* Si–Si bond oxidation by H2O2 in the presence of HCl in water (Si(OH)3-SiH3 cluster model of Si), multi-step oxidation pathway, 3 extra explicit waters, 1 mol L⁻¹ pre-associated etchant: PBE0-D3(BJ)/SMD//B3LYP-D4 (remark: this method missed its lab check) Gibbs energy barrier at 25 °C (largest rise from the reactants or any minimum reached first) 74.7 kJ/mol, log10 of the Eyring rate per bond in s⁻¹ (25 °C, 1 mol/L of preassociated etchant) -0.3
* wet-chemical oxidation of the Si-H bond in SiH2F-H with an aqueous H2O2 solution, explicit solvation by 3 extra waters, 1 molar etchant, oxidation in more than one elementary step: DLPNO-CCSD(T)/CBS//B3LYP-D4 plus ωB97M-V/SMD solvation (remark: this method missed its lab check) Gibbs energy barrier at 25 °C (largest rise from the reactants or any minimum reached first) 106.2 kJ/mol, log10 of the Eyring rate per bond in s⁻¹ (25 °C, 1 mol/L of etchant) -5.8
* HF/AcOH-induced Si–O scission in Si(OH)3-OSi(OH)3 (a cluster mimicking SiO2) in aqueous medium, extra explicit H2O: 3, etchant: 1 mol/L, preassociated, mechanism: associative, path: alternative to lowest found: ωB97M-V/C-PCM//B3LYP-D4 (remark: this method missed its lab check) Gibbs energy barrier at 25 °C (largest rise from the reactants or any minimum reached first) 58.4 kJ/mol
* Si nitride Si-N scission by HF (Si(NH2)(OH)2-NH2 cluster, aqueous phase), 3 additional explicit waters, etchant concentration 1 mol/L, associative mechanism, alternative to the lowest-energy path located: DLPNO-CCSD(T)/CBS//B3LYP-D4 plus ωB97M-V/SMD solvation (remark: this method missed its lab check; ωB97M-V's Si-N barriers are far below those from measured etch rates) Gibbs energy barrier at 25 °C (largest rise from the reactants or any minimum reached first) 34.0 kJ/mol